crystal; case; theory; remark; d(Ir–H) [angstrom]; smallest bonded Ir–Ir distance [angstrom]; max. Ir-Ir bond distance [angstrom]; length of the Ir-N bond to the adsorbed species [angstrom]
bare Ir(111); "surface Ir atom (bonded to H and 9 Ir, and to N of the adsorbate; 0.1 Å above the adsorbate-free surface's top heavy atom) beside the adsorbed product of the step NMe2* → MeN=CH2* + H* (earlier: NMe2 is adsorbed alone), coverage 0.98 per nm²"; r2SCAN+rVV10; the product may have lower forms; 1.87; 2.65; 2.84; 2.10